DFT results

- RuSi2 (#225): revPBE volume 15.5 Å³/atom
- Sr2ZrTiO6 (#87), +1.5% biaxial strain parallel to (110): GGA-PBEsol energy relative to the unstrained cell 6.209 meV/atom, mean in-plane stress, positive in tension 5.326 GPa
- Li3Pb (#225): PBE+D3 density of states within about 0.2 eV of the Fermi level 0.312 states/eV per atom, mean Fermi velocity 8.527 10⁵ m/s, shear modulus (Hill average) 18.52 GPa, Young's modulus (Hill average) 45.57 GPa, elastic constant C11 37.29 GPa, elastic constant C12 23.61 GPa
- MgHg2ZnSe4 (#5): SevenNet-l3i5 (machine-learned potential) formation energy -0.57 eV/atom